crystal, space group, case, method, electronic density of states near the Fermi level (within about 0.4 eV) [states/eV per atom]
InNiSb (indium nickel antimonide), F-43m, "neutral vacancy on the antimony sublattice, supercell of 24 atoms", r2SCAN+rVV10, 0.382